compound	symmetry	functional	result
Ag3IrCl8 (silver iridium chloride)	C222, #21	r2SCAN+rVV10	avg. Bader vol. (Ag) 17.8 Å3; avg. Bader vol. (Ir) 14.2 Å3; avg. Bader vol. (Cl) 26.8 Å3
CNa3NiO7P	P21/m, #11	r2SCAN+U	effective hole mass mh along the reciprocal axis a* 12 mₑ; mh* (∥ b) 30 mₑ
LaY2Al3 intermetallic	P4/mmm, #123	r2SCAN meta-GGA	La-site Vzz -5.69 ×10²¹ V/m²; EFG asymmetry (La) 0.00; magnitude of the La quadrupole coupling constant 28.4 MHz; frequency of the uppermost La NQR line 6.08 MHz; Y-site Vzz 1.04 ×10²¹ V/m²; EFG asymmetry (Y) 0.00
PtIn3 intermetallic	Cmcm, #63	r2SCAN meta-GGA	reflectance at 450 nm 71 %; reflectance at 550 nm 68 %; reflectance at 633 nm 71 %; reflectance at 650 nm 72 %
CCrF5O3Sr2	P21/c, #14	r2SCAN+U	m(Cr) 2.39 μ_B
K4HgBr6 (potassium mercury bromide)	P4/mnc, #128	r2SCAN+rVV10	volume per atom 30.9 Å³/atom
Sr3Co2Ge7 (strontium cobalt germanide)	Cmmm, #65	r2SCAN meta-GGA	average Bader charge of Sr 1.32 e; average Bader charge of Co -0.35 e; average Bader charge of Ge -0.47 e
BaO8Si3Zn	P-1, #2	r2SCAN meta-GGA	hole effective mass along a direction 5° from [111] 5.9 mₑ; hole effective mass along a direction 18° from [1−10] 25 mₑ
La11Pt4Ga9 intermetallic	Cmmm, #65	r2SCAN meta-GGA	heat of formation -0.85 eV/atom
Ca2Rh2Zn15 intermetallic	R-3m, #166	r2SCAN meta-GGA	Fermi-level density of states 0.39 per eV per atom
Ag4Au4Bi intermetallic	I4/mmm, #139	r2SCAN meta-GGA	unscreened intraband plasma energy 5.93 eV; LSPR quality factor −ε′/ε″ (λ = 633 nm) 0.94; solar absorptivity of the opaque material 28 %; visible transmittance T_vis at a film thickness of 10 nm 26 %; energy width ΔE of the hyperbolic window 0.00 eV; mean imaginary part of the interband dielectric function from 800 to 2500 nm 41
MgAu3Zn intermetallic	P21/m, #11	r2SCAN meta-GGA	N(EF) with SOC 0.23 per eV per atom